{"compound": "adsorbed O atom on C-precovered Rh(111), C precoverage 4.0 × 10¹⁴ cm⁻²", "system": "1.01 nm² surface supercell", "method": "rev-vdW-DF2", "shortest interfacial O–Rh bond, adsorbate O to surface Rh [angstrom]": 1.99}